First-principles data

Task: estimate the r2SCAN+rVV10 result for CH2 adsorbed on clean Ge(100)-(2×2), primitive cell, buckled dimers (intact molecule, surface coverage 0.78 nm^-2) (remark: this method missed its lab check; at best metastable, as a reacted form is lower in r2SCAN+rVV10).
Answer: adsorbate binding energy Eb (more negative = stronger binding) -3.78 eV

Q: What does optB88-vdW//rev-vdW-DF2 give for surface-bound Ta(CH3O)5 on aluminum-terminated Al3Ta(110) (remark: the same calculation in rev-vdW-DF2 missed its lab check; some starts fell apart, so it may be short-lived)?
A: The adsorption energy ΔE_ads (exothermic negative) is -3.54 eV and the E_f (vs. Ta(s), CH4(g), H2O(g), H2(g)) is -2.06 eV.

Q: What does RPBE-D3//r2SCAN+rVV10 give for hexafluoroacetylacetone (enol) adsorbed on fluorinated monoclinic HfO2(001), with 7.6 bridging F per nm² (intact molecule, surface coverage 0.95 nm^-2) (remark: not checked against measurements; one of several forms of this termination; the surface is metastable, as it has a lower form; at best metastable, as a reacted form is lower in r2SCAN+rVV10)?
A: The adsorbate binding energy Eb (more negative = stronger binding) is -0.18 eV.

Q: What does RPBE-D3//r2SCAN+rVV10 give for Cl2 adsorbed on α-cristobalite SiO2(101) with 4.9 single silanols per nm² (coverage 0.61 per nm², intact) (remark: the same calculation in r2SCAN+rVV10 missed its lab check)?
A: The adsorbate binding energy Eb (more negative = stronger binding) is -0.25 eV.